Computed values

r2SCAN predicts that Zr5TeS3 (Cm) has a mean atomic volume of 22 Å³ per atom.

r2SCAN+rVV10 predicts that SnGeO3 (P21/c) has a formation energy per atom of -1.6 eV per atom.

MEAM (force field) predicts that MnNi2 (P21/m) has a polycrystalline shear modulus in the Voigt-Reuss-Hill approximation of 70.36 GPa, an E_VRH of 186.4 GPa, a Poisson's ratio (Voigt–Reuss–Hill average) of 0.324, a polycrystalline longitudinal elastic wave velocity v_l of 5.705 km/s, a transverse acoustic velocity v_T in polycrystalline form of 2.909 km/s and a Debye temperature derived from elastic moduli of 430.3 K.

rVV10 predicts that C10H10Cl2CdN6O2 (P-1) (at 3 GPa) (remark: without LO-TO splitting) has a highest Γ-point phonon frequency of 3395 cm-1.